the reaction Ru(CH2CHCHCH2)(PhEt)* → Ru(CH2CHCHCH2)* + PhEt* on Ru(10-15), PhEt: ethylbenzene by harmonic transition-state theory on r2SCAN+rVV10//rev-vdW-DF2 (remark: the same calculation in rev-vdW-DF2 missed its lab check on barriers; the path may rise further; only an estimate, as no saddle converged) -> log10 of the rate constant of the forward reaction in s⁻¹ at 200 °C 11.3, log10 of the rate constant of the forward reaction in s⁻¹ at 300 °C 11.4, log10 of the rate constant of the forward reaction in s⁻¹ at 400 °C 11.6, lg(k_rev/s⁻¹) at 300 °C, site-normalised, unit coverages -3.8, log₁₀ of the surface reaction probability per collision from the gas phase at 300 °C 0.0
surface reaction CH2C(C)O_ads → CHC(C)O_ads + H_ads on single-crystal Mo(111) by harmonic transition-state theory on RPBE//rev-vdW-DF2 -> log10 of the rate constant of the forward reaction in s⁻¹ at 200 °C 2.9, log10 of the rate constant of the forward reaction in s⁻¹ at 300 °C 4.7, log10 of the rate constant of the forward reaction in s⁻¹ at 400 °C 5.9, lg(k_rev/s⁻¹) at 300 °C, site-normalised, unit coverages 3.5